PBE+SOC gives a 2D slab of TaSe₂ (+1% equibiaxial in-plane strain) a theoretical band gap of 0.00 eV.